First-principles data

Q: What does r²SCAN give for intermetallic Mn$_2$ZnGa [P4/mmm, No. 123]?
A: The volumetric mass density is 7.14 g/cm3, the energy relative to competing phases is -14 meV per atom, the cohesion energy is 2.88 eV/atom and the density of states at the Fermi level is 0.40 per eV per atom.

Q: What does r2SCAN+U give for the magnesium vanadium oxide Mg$_4$VO$_5$ [C2/m, No. 12]?
A: The calculated band-gap energy is 2.65 eV.

Q: What does r²SCAN give for intermetallic MnCo [P4/mmm, No. 123]?
A: The modulus of elasticity in shear is 89 GPa and the elastic modulus is 223 GPa.

Q: What does the RPA on formation and cohesion (on r2SCAN's orbitals) give for molybdenum tetraphosphide [C2/c, No. 15]?
A: The cohesive energy E$_{coh}$ from ACFDT-RPA is 4.31 eV/atom and the energy of formation from the elements within the RPA is -0.37 eV/atom.

Task: estimate the diffusion Monte Carlo on cohesion (with LDA's fixed nodes, against r2SCAN) result for wurtzite-derived Mg$_2$SbN$_3$.
Answer: cohesive energy correction ΔE$_{coh}$ from diffusion quantum Monte Carlo 0.05 eV/atom

Q: What does r2SCAN+U give for V$_2$Si$_4$O$_{11}$ [P$\bar{1}$, No. 2] (remark: the magnetic order is undecided)?
A: The magnetic moment per atom is 0.00 μB per atom.

Task: estimate the r²SCAN result for the half-Heusler LiInSn(1 1 1) surface.
Answer: surface formation energy 0.68 J m-2

Task: estimate the the RPA on a second structure type (on r2SCAN's orbitals) result for fluorite-type niobium dihydride.
Answer: ΔE$_{RPA}$ (rutile − this phase) 247 meV per atom and magnitude of the RPA total-energy difference relative to the rutile phase 247 meV per atom

Q: What does r²SCAN give for the manganese vanadium oxide Mn$_2$V$_3$O$_8$ [C2/m, No. 12]?
A: The E$_f$ is -2.43 eV/atom.

Q: What does r²SCAN give for Cr3AlC2 [P63/mmc]?
A: The magnetic moment per atom is 0.39 μB per atom.

Q: What does rev-vdW-DF2 give for Ge$_2$Sb$_2$Se$_5$ [P$\bar{3}$m1, No. 164]?
A: The E$_f$ is -0.25 eV/atom.

Q: What does the RPA on formation and cohesion (on r2SCAN's orbitals) give for BaBOF$_3$ [P2$_1$/c, No. 14]?
A: The cohesive energy E$_{coh}$ from ACFDT-RPA is 5.54 eV/atom and the energy of formation from the elements within the RPA is -3.53 eV/atom.